* Hf5SSe9 [P1], Te substituting for Se (site 7 of 9), 1 in 18: HSE06+D3(BJ) calculated largest energy gap near the Fermi level 1.057 eV, calculated HOMO-LUMO energy gap ΔE_HL 1.057 eV
* hexagonal GdPPt [P-6m2, #187], (11-20) slab, film thickness 6.2 Å: HSE06 calculated bandgap 0.00 eV
* trigonal C2TaV [P3, #143], Va_V[0] center (6-fold site), relative to the pure elements, supercell of 36 atoms: r2SCAN+SOC (remark: doubtful: it includes the strain energy of another functional's geometry) defect formation energy 5.62 eV
* hexagonal Au2MgY [P63/mmc, #194], (10-10) slab, film thickness 4.0 Å: r2SCAN (remark: doubtful) workfunction 3.48 eV
* IrCo2NiGa4 [R-3m]: HSE06 (remark: doubtful: it includes the strain energy of another functional's geometry) heat of formation -0.43 eV atom⁻¹
* BaInP [P4/nmm]: PET-OMAD-S (machine-learned potential) elastic constant C44 11.08 GPa, isotropic Poisson ratio (VRH) 0.259, v_L (polycrystal) 3.388 km/s, transverse elastic wave velocity in the polycrystal 1.933 km/s, elastic-constant Debye temperature T_D 201.3 K
* hexagonal GaPdSc [P-6m2, #187], (11-20) slab, film thickness 8.7 Å: PBEsol D(E) averaged from about 0.2 eV below to about 0.2 eV above E_F 0.747 states/eV per atom
* orthorhombic Rh6Ti5V [Immm, #71], (001) slab, film thickness 12.1 Å: HISS calculated bandgap 0.00 eV
* orthorhombic Ir6Ti5V [Immm, #71], (001) slab, film thickness 18.2 Å: vdW-DF-cx workfunction 4.05 eV
* orthorhombic FeNS [Pmn21, #31]: PBEsol (remark: doubtful: the cell and its end members may not have kept one structure) E_mix (ref. FeN2 and FeS2, both Pnnm) 147.8 meV/atom
* cubic AgAuCaSr [F-43m, #216], (110) slab, film thickness 5.2 Å: PBEsol (remark: doubtful) D(E) averaged from about 0.2 eV below to about 0.2 eV above E_F 0.711 states/eV per atom
* MgCd2SSe2 [Imm2], As substituting for Se, 1 in 10: LDA (remark: doubtful: the moment doesn't fit the electron count, so bands are partly filled on this k-mesh) cell spin magnetic moment 0.840 μ_B, largest atomic spin magnetic moment 0.456 μ_B
* rhombohedral Au4Ca3Sn [R-3m, #166], Pt_Au center (14-fold site), substituted fraction x = 1/16: LDA (remark: doubtful: it includes the strain energy of another functional's geometry) energy of substitution -0.04 eV
* tetragonal zinc diarsenide [P43212, #96], (100) slab, film thickness 8.0 Å: LDA (remark: doubtful: it includes the strain energy of another functional's geometry) E_surf 0.87 J m⁻²
* monoclinic MgSSeZn [Cm, #8], Cu_Zn center (site 1 of 3), substituted fraction x = 1/9: r2SCAN cell spin magnetic moment 1 μ_B, largest atomic spin magnetic moment 0.357 μ_B
* tetragonal PdSi2Ti2 [P4/mbm, #127], (100) slab, film thickness 6.2 Å: r2SCAN D(E) averaged from about 0.2 eV below to about 0.2 eV above E_F 0.658 states/eV per atom
* orthorhombic Hf4TiZr3 [Pmn21, #31], (110) slab, film thickness 10.6 Å: r2SCAN+SOC (remark: doubtful: it includes the strain energy of another functional's geometry) E_surf 2.04 J m⁻²
* HfTiNi2Si2 [Pmn21], neutral Ni vacancy (12-fold site), 24-atom cell, from the pure elements: PBEsol defect formation energy 2.52 eV
* epsilon-Fe2N-type ditungsten carbide, Mg_W center, substituted fraction x = 1/18: r2SCAN D(E) averaged from about 0.4 eV below to about 0.4 eV above E_F 0.457 states/eV per atom
* tetragonal NbNi2Si2 [I4/mmm, #139], Cu_Ni center, substituted fraction x = 1/10: r2SCAN+rVV10 energy of substitution 0.78 eV
* tetragonal CoIn2 [I4/mcm, #140], (101) slab, film thickness 6.3 Å: HSE06 (remark: doubtful: it includes the strain energy of another functional's geometry) E_surf 0.20 J m⁻²
* monoclinic F2NiS6 [C2/m, #12]: r2SCAN+rVV10 unit cell dimension a 7.807 Å, b lattice parameter 11.19 Å, unit cell dimension c 4.055 Å
* Zr3O, (11-20) film, about 11 Å thick: MVS workfunction 3.36 eV
* trigonal C2P2TiV3 [P3m1, #156], (11-20) slab, film thickness 6.1 Å: LDA (remark: doubtful: it includes the strain energy of another functional's geometry) E_surf 3.04 J m⁻²